r²SCAN run on hexagonal SnNi3, -1% uniaxial strain along [0001] finished: lattice constant a = 5.266 Å, lattice constant c = 4.168 Å, density = 9.782 g/cm³, mean distance to the nearest neighbour = 2.542 Å, shortest distance from Ni to its first shell of neighbours = 2.516 Å, longest distance from Ni to its first shell of neighbours = 2.750 Å; vs observed: unstrained SnNi3 (DO19 (r), P63/mmc): a = 5.286, c = 4.243 Å
PBEsol run on sodium lanthanum titanate (P4/mmm) finished: lattice constant a = 3.851 Å, lattice constant c = 7.793 Å, density = 5.082 g/cm³, mean distance to the nearest neighbour = 2.077 Å
r²SCAN run on SnCr (P212121) finished: lattice constant a = 5.358 Å, lattice constant b = 5.424 Å, lattice constant c = 5.455 Å, density = 7.153 g/cm³, mean distance to the nearest neighbour = 2.767 Å
r²SCAN run on SnIn2Se (Fdd2) finished: lattice constant a = 9.025 Å, lattice constant b = 9.029 Å, lattice constant c = 13.03 Å, density = 5.347 g/cm³, mean distance to the nearest neighbour = 2.779 Å